First-principles data

Compound, Space group, System, Functional, Result
Ge2As2Se5, P-3m1, -, HSE06, HSE06 minimum same-k energy spacing from the lowest conduction band to the next near the conduction band minimum (up to 5 eV) 0.22 eV; limited electron density-of-states effective mass (HSE06) 1.15 m_0
Ba2Mg3CdAs4, P-4m2, carriers: both, HSE06, HSE06 minimum same-k energy spacing from the lowest conduction band to the next near the conduction band minimum (up to 5 eV) 0.03 eV; HSE06 hole effective mass along the lightest direction 0.25 m_0; largest principal hole effective mass (HSE06) 2.19 m_0; assured hole density-of-states effective mass (HSE06) 1.97 m_0; hole Fermi surface complexity factor (HSE06) 5.9; assured hole Fermi surface complexity factor (HSE06) 5.9
ordered Sb₂Te₀.₅S₂.₅, "Pmn2₁, #31", carriers: electrons, HSE06, HSE06 minimum same-k energy spacing from the lowest conduction band to the next near the conduction band minimum (up to 5 eV) 0.00 eV; limited electron density-of-states effective mass (HSE06) 0.98 m_0
lithium beryllium phosphide (LiBeP), "P4/nmm, #129", -, HSE06, HSE06 minimum same-k energy spacing from the lowest conduction band to the next near the conduction band minimum (up to 5 eV) 1.39 eV; limited electron density-of-states effective mass (HSE06) 0.42 m_0
stannite copper cadmium tin sulfide, -, -, HSE06, HSE06 minimum same-k energy spacing from the lowest conduction band to the next near the conduction band minimum (up to 5 eV) 1.85 eV; limited electron density-of-states effective mass (HSE06) 0.16 m_0
Ag3Ge5P6, I-43m, carriers: electrons, HSE06, HSE06 minimum same-k energy spacing from the lowest conduction band to the next near the conduction band minimum (up to 5 eV) 0.36 eV
AsOYZn, "R3̄m, #166", -, HSE06, HSE06 minimum same-k energy spacing from the lowest conduction band to the next near the conduction band minimum (up to 5 eV) 0.69 eV; limited electron density-of-states effective mass (HSE06) 0.38 m_0
InGe3Te, P63mc, -, HSE06, HSE06 minimum same-k energy spacing from the lowest conduction band to the next near the conduction band minimum (up to 5 eV) 0.00 eV; HSE06 mean effective mass m* of the heavier charge carrier 0.23 m_0; electron–hole directional contrast (HSE06) 100.0
bismuth telluride (Bi₂Te₃), "R3̄m, #166", -, HSE06, HSE06 minimum same-k energy spacing from the lowest conduction band to the next near the conduction band minimum (up to 5 eV) 0.47 eV
indium(III) selenide (In₂Se₃), "Cmc2₁, #36", carriers: electrons, HSE06, HSE06 minimum same-k energy spacing from the lowest conduction band to the next near the conduction band minimum (up to 5 eV) 0.30 eV; limited electron density-of-states effective mass (HSE06) 0.52 m_0
AsBeGaTe, "P3m1, #156", -, HSE06, HSE06 minimum same-k energy spacing from the lowest conduction band to the next near the conduction band minimum (up to 5 eV) 0.46 eV
HfSnS3, Pnma, carriers: electrons, HSE06, HSE06 minimum same-k energy spacing from the lowest conduction band to the next near the conduction band minimum (up to 5 eV) 0.00 eV; limited electron density-of-states effective mass (HSE06) 1.20 m_0
arsenic selenide (As₂Se₃), "C2, #5", carriers: electrons, HSE06, HSE06 minimum same-k energy spacing from the lowest conduction band to the next near the conduction band minimum (up to 5 eV) 0.84 eV; limited electron density-of-states effective mass (HSE06) 0.65 m_0
mercury sulfide (HgS), "Pnma, #62", -, HSE06, HSE06 minimum same-k energy spacing from the lowest conduction band to the next near the conduction band minimum (up to 5 eV) 0.00 eV
Ga₂HgSe₂Si₆, "R3̄m, #166", carriers: electrons, HSE06, HSE06 minimum same-k energy spacing from the lowest conduction band to the next near the conduction band minimum (up to 5 eV) 0.05 eV
lithium mercury telluride (Li₂HgTe₂), "Fdd2, #43", carriers: both, HSE06, HSE06 minimum same-k energy spacing from the lowest conduction band to the next near the conduction band minimum (up to 5 eV) 0.09 eV; HSE06 hole effective mass along the lightest direction 0.55 m_0; largest principal hole effective mass (HSE06) 1.13 m_0; assured hole density-of-states effective mass (HSE06) 1.27 m_0; hole Fermi surface complexity factor (HSE06) 2.6; assured hole Fermi surface complexity factor (HSE06) 2.6